DFT results

With transition-state theory on optB88-vdW//r2SCAN+rVV10 (no better than guessing on published processes), we obtain for the initial uptake of TaCl5 after the inhibitor aniline (100 Pa; a full layer wherever it stays) on bare W(110) vs. a-SiO2 (4.1 OH/nm²) (partial pressure of the precursor: 10 Pa) (remark: r2SCAN+rVV10 missed its lab check on sticking probabilities; first steps on ideal surfaces, not a film's selectivity; one patch of a glass that a learned potential made; the slab has a lower form; this approach missed its lab check on selectivity; uptake on W(110) may be too high) a log10 of the ratio of the uptake rate on W(110) to that on SiO2 at 250 °C of 0.0, a log10 of the ratio of the uptake rate on W(110) to that on SiO2 at 400 °C of 0.1 and a log10 of the ratio of the uptake rate on W(110) to that on SiO2 at 550 °C of 0.2.